Calculated properties

MACE-MPA-0 (machine-learned potential) run on Li7Pb2 (Cmmm, No. 65), neutral Li-on-Pb antisite defect (LiPb) (next to 13 Li and 1 Pb), 36-atom simulation cell, Pb-rich chemical potentials finished: energy of formation = 1.51 eV
MACE-MPA-0+D3(BJ) (machine-learned potential) run on InGaAs2 (P1), neutral As vacancy (site 2 of 6), 24-atom cell, from the pure elements finished: energy of formation = 2.22 eV
LDA run on InBP2 (R3m, No. 160), neutral interstitial H (H_i), 28-atom supercell, referenced to the pure elements (remark: doubtful: it includes the strain energy of another functional's geometry) finished: energy of formation = -0.59 eV
PBE run on infinite-layer CaCuO2, neutral Ca-on-Cu antisite defect (CaCu), 32-atom supercell, referenced to the pure elements finished: energy of formation = -2.81 eV
PET-OMat-S (machine-learned potential) run on NiTi2 (Fm-3m, No. 225), neutral Ti vacancy (VTi), 24-atom simulation cell, Ni-rich chemical potentials finished: energy of formation = 1.11 eV
PBEsol run on CuAlTi2O6 (R3, No. 146), neutral interstitial Li (Li_i), 40-atom supercell, referenced to the pure elements finished: energy of formation = 0.06 eV
PET-OMat-S (machine-learned potential) run on Sr-122 (I4/mmm, No. 139), neutral Sr vacancy (VSr), 25-atom supercell, referenced to the pure elements finished: energy of formation = 2.47 eV
MACE-MPA-0+D3(BJ) (machine-learned potential) run on ordered Sn0.2Si0.8C (P3m1, No. 156), neutral Si vacancy (VSi) (site 2 of 4), 30-atom supercell, referenced to the pure elements finished: energy of formation = 5.85 eV
PBEsol run on HfTiVN3 (P3m1, No. 156), neutral Ti vacancy (Vac_Ti), 24-atom supercell, referenced to the pure elements finished: energy of formation = 3.20 eV
MACE-MPA-0 (machine-learned potential) run on NaBiF6 (Fm-3m), neutral Bi vacancy, 32-atom cell, from the pure elements finished: energy of formation = 15.96 eV
LDA run on TaMoS2Te2 (P-6m2, No. 187), neutral Mo interstitial (Mo_i), 24-atom supercell, referenced to the pure elements (remark: doubtful: it includes the strain energy of another functional's geometry) finished: energy of formation = 1.53 eV
PBE run on YSc3In2N6 (Pmm2), neutral N vacancy (site 5 of 6), 24-atom cell, from the pure elements finished: energy of formation = 2.14 eV
MACE-MPA-0 (machine-learned potential) run on ordered In0.4Ga0.2Al0.4As (Cm, No. 8), neutral Ga-on-Al antisite defect (GaAl) (site 2 of 2), 30-atom supercell, referenced to the pure elements finished: energy of formation = 0.27 eV
PBEsol run on InGaAl2Sb4 (I-42m), neutral In-on-Al antisite, 32-atom cell, from the pure elements finished: energy of formation = 0.13 eV
PBE run on RhPt2 (P-3m1), neutral Rh vacancy, under +1.5% of biaxial strain in the (0001) plane ({111} on the underlying cubic axes), 27-atom cell, Rh-rich finished: energy of formation = 1.30 eV
PBE run on AgInTe2 (R3m), neutral In vacancy, 28-atom cell, from the pure elements finished: energy of formation = 1.49 eV